DFT results

crystal, space group, case, functional, remark, result
Mo2SeTe3, P3m1, "Cr substituting for Mo (next to 6 Te), under -2.25% of biaxial strain in the (0001) plane, 1 in 8", rev-vdW-DF2, doubtful, lattice parameter a 3.362 Å; unit cell dimension c 13.98 Å; mean dopant-site bond length (CN = 6) 2.636 Å; change in cell volume per atom -0.412 %
Al2GaInN4, Pm, -, PBE, -, average distance between Ga and its 4 nearest neighbours 1.991 Å; average distance between In and its 4 nearest neighbours 2.134 Å
polar orthorhombic zirconium dioxide, -, "substitutional F on the O site (3-fold site), 1 in every 16 substituted", r²SCAN, -, lattice parameter a 5.285 Å; b-axis lattice constant 5.086 Å; unit cell dimension c 5.131 Å; mean dopant-site bond length (CN = 3) 2.239 Å; change in cell volume per atom 0.873 %
NbMoC2, P-3m1, "Ta substituting for Nb, 25% Ta", r²SCAN, -, average DOS within approximately ±0.4 eV of the Fermi level 0.593 states/eV per atom
1T-tin(IV) selenide, -, "2D sheet, 4 monolayers", LDA, -, energy of cleavage 0.21 J/m²
AlGa2P3(1 0 0), Imm2, 3.9-Å-thick slab, SCAN, doubtful: it includes the strain energy of another functional's geometry, surface formation energy 0.77 J/m²
WTaS4, Cm, "2D sheet, 2 monolayers", r²SCAN+rVV10, doubtful, WF 5.76 eV
molybdenum ditelluride, -, 2D sheet, LAK, -, ionization potential 4.84 eV